First-principles data

- amorphous HfO2 with 6.7 OH per nm², reaction Hf(NMe2)4 → HfC8H24N4(H)* (in which the surface's O-H bond parts, with what it took from the surface in brackets; Hf(NMe2)4 = tetrakis(dimethylamido)hafnium) at a full inhibitor layer of p-toluidine (bound by toluidine + OH* → C7H8N* + H2O; 4.2 per nm²), less one molecule per cell,, 1.19 nm² cell: r2SCAN+rVV10 (remark: one patch of a glass that a learned potential made) partial charge of the reacting O atom at the transition state from Bader analysis -1.32 e, partial charge of the reacting H atom at the transition state from Bader analysis 0.58 e, partial charge of the reacting N atom at the transition state from Bader analysis -1.22 e
- clean (110) facet of W, HfCl4 adsorbed on a full inhibitor layer of (tert-butyl)(dimethylamino)dimethylsilane (bound by SiMe2(tBu)(NMe2) → SiC8H20N* + ½ H2; 2.0 per nm²), less one molecule per cell,, surface cell area 1.48 nm², p = 10 Pa: transition-state theory on optB88-vdW//r2SCAN+rVV10 (remark: not checked against measurements; with estimated vibrations) log10(θ) at adsorption-desorption equilibrium for the intact molecule, 250 °C, reactions ignored 0.0
- clean TiN(100), reaction [CH3O]* + Mo(CO)6 → [CH3O]Mo(CO)5* + CO at a full inhibitor layer of trimethoxy(propyl)silane (bound by Si(nPr)(OMe)3 → SiC5H13O2* + CH3O*; 1.7 per nm²), 1.78 nm² supercell: r2SCAN+rVV10 (remark: an unconfirmed saddle) partial charge of the reacting O atom at the transition state from Bader analysis -1.15 e, partial charge of the reacting Mo atom at the transition state from Bader analysis 1.43 e, partial charge of the reacting C atom at the transition state from Bader analysis 1.05 e
- bare Ru(0001), reaction [C6H5N]H* + NiCp2 → [C6H5N]Ni(C5H5)* + CpH (NiCp2 = bis(cyclopentadienyl)nickel) at a full inhibitor layer of aniline (bound by aniline → C6H6N* + ½ H2; 1.9 per nm²), less one molecule per cell,, 1.57 nm² cell: r2SCAN+rVV10 (remark: not checked against measurements) reaction energy including product desorption, relative to the separated reactants -1.01 eV
- SiOCH model surface of methylated a-SiO<sub>2</sub> (2.8 Si-CH<sub>3</sub>/nm², 1.4 OH/nm²), reaction C2H3O2* + HCl → AcOH + Cl* at a full inhibitor layer of acetic acid (bound by AcOH + OH* → C2H3O2* + H2O; 0.7 per nm²), 1.45 nm² supercell: HSE06-D3(BJ)//r2SCAN+rVV10 (remark: r2SCAN+rVV10 missed its lab check on layers' densities and losses; one patch of a glass that a learned potential made; the slab may have a lower form) energy of the adsorbed products relative to the separated reactants -0.38 eV, reaction energy including product desorption, relative to the separated reactants 0.01 eV, energy cost of desorbing the volatile by-product 0.39 eV